Formula & Theory & Remark & E$_{a}$ from the adsorbed reactant [eV] & TS energy vs. gas-phase reactant [eV] \\
\hline
SiCl$_{3}$I* → SiCl$_{2}$I* + Cl* on the Ni/Si-terminated NiSi(010) surface (lattice parameters b < a < c) & r2SCAN+rVV10//rev-vdW-DF2 & the same calculation in rev-vdW-DF2 missed its lab check; only an estimate, as no saddle converged & 0.19 & -0.49 \\